Compound  Case  Method  Remark  Work function (WF) of the surface with the adsorbed species [eV]
clean Mo(110)  adsorbed product of the step OMe* → H2C=O* + H* (earlier: OMe is adsorbed alone), coverage 0.89 × 10¹⁴ cm⁻²  r²SCAN on r²SCAN+rVV10 geometries  the product may have lower forms  4.45
clean Cu(111)  intact adsorbed Si2H6, coverage 1.14 × 10¹⁴ cm⁻²  r²SCAN on r²SCAN+rVV10 geometries  partly dissociated, with a bond stretched by over 18%; at best metastable, as a reacted form is lower  4.45